Crystal & Space group & Theory & net magnetic moment μ [Bohr magnetons per atom] \\
\hline
Ca₂InO(OH)₃ & P3̄m1 & r2SCAN meta-GGA & 0.00 \\
W₂Re₄CN & P6̄m2 & DFT (PBEsol) & 0.00 \\